Task: estimate the HSE06 hybrid DFT result for Zr$_{4}$W$_{4}$Al$_{3}$Ga (space group Amm2).
Answer: formation enthalpy -0.3 eV atom⁻¹

Task: estimate the r²SCAN+rVV10 result for RbIrF$_{6}$ (space group R$\bar{3}$m).
Answer: maximum local spin moment 1.067 μB

Task: estimate the SevenNet-l3i5 (machine-learned potential) result for InAl$_{4}$N$_{2}$P$_{3}$ (space group R3m) (+3% biaxial strain in the (10-10) plane).
Answer: total energy per atom referenced to zero strain 13.04 meV/atom and mean in-plane stress (negative in compression) 4.053 GPa

Task: estimate the HSE06 hybrid DFT result for YIn (space group Pm-3m) (on the lattice of YAg).
Answer: calculated E$_{g}$ 0.0 eV

Q: What does PBE0 give for Ba$_{2}$CrSbO$_{6}$ (space group Fm$\bar{3}$m) (+1.5% biaxial strain in the (111) plane, other dimensions held) (remark: without LO-TO splitting)?
A: The highest Γ-point phonon frequency is 731 cm^-1.

Task: estimate the DFT (PBEsol) result for CuInTe2 (space group I-42d) (+5.4% shear strain between [110] and [001]) (remark: without LO-TO splitting).
Answer: highest Γ-point phonon frequency 180 cm^-1

Q: What does DD-RSH-CAM give for Cs$_{2}$MgPbSe$_{2}$S$_{2}$ (space group C2)?
A: The calculated E$_{g}$ is 3.1 eV.

Q: What does HSE06 hybrid DFT give for Cs$_{2}$SnSe$_{3}$ (space group Cmcm) (remark: without LO-TO splitting)?
A: The highest Γ-point phonon frequency is 250 cm^-1.

Task: estimate the r2SCAN meta-GGA result for BaMg2O3 (space group Immm) (+1.6% biaxial strain in the (100) plane, other dimensions held).
Answer: mean nearest-neighbour (NN) spacing 2.173 Å, minimum distance from Ba to its nearest neighbors 2.776 Å and largest Ba–ligand distance in the first coordination shell 2.931 Å

Task: estimate the DFT (PBEsol) result for CsRb$_{2}$Ir$_{3}$Se$_{6}$ (space group Cm) (on the lattice of CsRb2Ir3S6).
Answer: lowest optical-branch frequency at the BZ center (negative for an imaginary mode) 69.61 cm^-1

Q: What does HSE06 hybrid DFT give for MoPtAl$_{2}$ (space group P4/mmm) (-1% biaxial strain in the (001) plane)?
A: The electronic density of states near the Fermi level (within about 0.2 eV) is 0.408 states/eV per atom, the mean magnitude of the group velocity on the Fermi surface is 3.366 10⁵ m/s, the total energy per atom referenced to zero strain is 3.612 meV/atom and the mean in-plane stress (negative in compression) is -3.974 GPa.

Task: estimate the DFT-LDA result for YOs$_{2}$P$_{2}$ (space group I4/mmm).
Answer: calculated E$_{g}$ 0.0 eV